Simulation summary

At the r2SCAN+rVV10 level, RhIn6Sb2 [P-62m] shows a volume of 24.4 Å³/atom.